First-principles data

a free-standing (100) film of 6 cation layers cut from polar orthorhombic (Pca21) Hf0.5Zr0.5O2, polar axis c, Hf and Zr in alternate planes, with 1 NH3 taken up on each face per 26 Å² cell
functional: r²SCAN+rVV10
remark: not checked against measurements
average M–(μ_2-NH<sub>2</sub>) bond length at the P− surface: 2.24 Å
mean Bader charge of μ_2-NH<sub>2</sub> on the face at the negative end of the polarization: -0.57 e
mean bond length of oxygen with 2 cation neighbours on the negatively polarised face: 2.01 Å
mean atoms-in-molecules (AIM) charge per O atom bonded to 2 cations at the negative (P−) polar face: -1.26 e
mean bond length of oxygen with 3 cation neighbours on the negatively polarised face: 2.15 Å
mean atoms-in-molecules (AIM) charge per O atom bonded to 3 cations at the negative (P−) polar face: -1.35 e

vacuum-separated HfO<sub>2</sub> (112) slab containing 8 cation planes and constructed from the tetragonal structure (space group P42/nmc), Miller indices referred to a 3.6 × 3.6 × 5.2 Å cell, 3 NH<sub>3</sub> adsorbed per 36 Å² surface cell on each side
functional: r²SCAN+rVV10
remark: not checked against measurements; the film left that phase as it relaxed, and what it became depends on the search
average metal–NH<sub>2</sub> bond length of surface μ_2-NH<sub>2</sub>: 2.28 Å
average Bader charge per surface NH<sub>2</sub> group with 2 cation neighbors: -0.62 e
average Bader charge of surface NH<sub>3</sub> not bonded to any cation: 0.01 e
average M–NH<sub>3</sub> bond length for surface NH<sub>3</sub> coordinated to 1 cation: 2.32 Å
⟨q<sub>Bader</sub>⟩ of μ_1-NH<sub>3</sub> at the surface: 0.06 e
mean bond length of surface oxygen with 3 cation neighbours: 2.10 Å

a free-standing (001) film of 6 cation layers cut from tetragonal (P42/nmc) ZrO2, indexed on a 3.6 × 3.6 × 5.2 Å cell, with 1 NH3 taken up on each face per 26 Å² cell
functional: r²SCAN+rVV10
remark: not checked against measurements; the film left that phase as it relaxed, and what it became depends on the search; sensitive to the arrangement of H
average cation–NH<sub>2</sub> bond length for NH<sub>2</sub> coordinated to 2 cations on the higher-vacuum-level face: 2.26 Å
mean net charge per NH<sub>2</sub> from Bader analysis (bound to 2 cations, higher-vacuum-level face): -0.57 e
average metal–oxygen bond distance for O bonded to 2 cations on the side with the higher vacuum level: 2.01 Å
mean Bader charge on O atoms coordinated to 2 cations on the higher-vacuum-level face: -1.26 e
average metal–oxygen bond distance for O bonded to 3 cations on the side with the higher vacuum level: 2.16 Å
mean Bader charge on O atoms coordinated to 3 cations on the higher-vacuum-level face: -1.36 e

freestanding Ga<sub>2</sub>O<sub>3</sub> membrane with (-201) faces and 6 cation layers, taken from the β polymorph (C2/m), indexed with a = 12.2 Å, b = 3.0 Å, c = 5.8 Å, (2×1) slab, each surface with 1 adsorbed NH<sub>3</sub> per 45 Å²
functional: r²SCAN+rVV10
remark: not checked against measurements; sensitive to the arrangement of H
average cation–NH<sub>2</sub> bond length for NH<sub>2</sub> coordinated to 2 cations on the higher-vacuum-level face: 2.04 Å
mean net charge per NH<sub>2</sub> from Bader analysis (bound to 2 cations, higher-vacuum-level face): -0.51 e
average metal–oxygen bond distance for O bonded to 2 cations on the side with the higher vacuum level: 1.82 Å
mean Bader charge on O atoms coordinated to 2 cations on the higher-vacuum-level face: -1.27 e
average metal–oxygen bond distance for O bonded to 3 cations on the side with the higher vacuum level: 1.90 Å
mean Bader charge on O atoms coordinated to 3 cations on the higher-vacuum-level face: -1.29 e

free-standing wurtzite (P6_3mc) ZnO(0001) slab with 6 cation layers, 2×2 slab, positive and negative faces covered with NH<sub>2</sub>⁻ and H⁺, respectively, at 2 per 36 Å² each
functional: r²SCAN+rVV10
remark: not checked against measurements
mean metal–NH<sub>2</sub> distance for NH<sub>2</sub> bonded to 2 metal atoms at the positive polar face: 2.08 Å
mean net charge from Bader analysis of NH<sub>2</sub> with 2 cation neighbours on the polarisation's positive face: -0.56 e
avg. O bond length (O CN = 4, positive polar face): 1.99 Å
mean QTAIM charge of O with 4 nearest-neighbour cations at the polarisation's positive face: -1.26 e